DFT results

cubic scandia, Nb-on-Sc substitution, Wyckoff 8a site, 6-fold coordinated by O, mean neighbour distance 2.12 Å by r2SCAN with HSE06 band edges → zero-phonon energy for hole capture at a centre of charge +1 3.57 eV, relaxation energy for hole capture in charge state +1 0.89 eV, average phonon energy for hole capture in charge state +1 76 meV, Huang–Rhys factor (lower bound) for hole capture in the +1 charge state 11.8, classical barrier for nonradiative hole capture in charge state +1 2.00 eV, emission linewidth at room temperature for hole capture by the +1 charge state 0.65 eV